Calculated properties

Task: estimate the DD-PBE0 on HSE06 geometries result for Ca on Ga's site next to Mn on Ga's site in wurtzite GaN [P63mc] (charge -1, spin 2, about Cs symmetry, nucleus: Ga with 4 N at 1.92 to 1.96 Å, 3.21 Å from the atom with the most spin, mean of 2 alike).
Answer: ⁶⁹Ga nuclear quadrupole coupling eQV_zz/h -4.82 MHz and site spin magnetisation (Voronoi-cell integration) 0.012 electrons